Computed values

r²SCAN+rVV10 predicts that La5RhSb2 (Pnma) has a formation energy of -1.04 eV per atom.

r2SCAN gives MgPdSn (Pnma) a resistivity times mean free path along worst axis of 26.1 ×10⁻¹⁶ Ω m².